Calculated properties

With r2SCAN+rVV10, we obtain for I6KNa2Np (No. 146) a net magnetization of 0.40 μB per atom.
With r²SCAN, we obtain for AgCeLiSe3 (No. 11) a net magnetization of 0.00 μB per atom.
With r²SCAN, we obtain for Ir2MnW (No. 139) a net magnetization of 0.00 μB per atom.
With r²SCAN, we obtain for CoCrNi14 (No. 38) a net magnetization of 0.89 μB per atom.